We ran r2SCAN+rVV10 on (NO)(PF6) (space group R3, rhombohedral) and found that its net magnetic moment μ is 0.0 μB/atom.
When KNaGdScS4 (space group P21/c, monoclinic) is calculated with r2SCAN, the net magnetic moment μ is 0.0 μB/atom.
We ran r2SCAN+rVV10 on HgIn4Te3 (space group P2/c) and found that its net magnetic moment μ is 0.0 μB/atom.
We ran r2SCAN on BaSrSbI (space group R3m, rhombohedral) and found that its net magnetic moment μ is 0.0 μB/atom.
We ran r2SCAN on HgAlSbTe (space group Pmm2, orthorhombic) and found that its net magnetic moment μ is 0.0 μB/atom.
We ran r2SCAN+U on ZnMnTi2O6 (space group R32, rhombohedral) and found that its net magnetic moment μ is 0.0 μB/atom.
When HgHfV2O8 (space group P-1, triclinic) is calculated with r2SCAN+U, the net magnetic moment μ is 0.0 μB/atom.
When KNa11Al4F24 (space group R3, rhombohedral) is calculated with HSEsol, the net magnetic moment μ is 0.0 μB/atom.
When MgHfO2 (space group R3m, rhombohedral) is calculated with r2SCAN, the net magnetic moment μ is 0.0 μB/atom.
We ran r2SCAN on Sc2NiOs3 (space group R-3m, rhombohedral) and found that its net magnetic moment μ is 0.0 μB/atom.
We ran r2SCAN on CuScS2 (space group P3m1) and found that its net magnetic moment μ is 0.0 μB/atom.
When TaRh2GaGe4 (space group P-4n2) is calculated with PBEsol, the net magnetic moment μ is 0.0 μB/atom.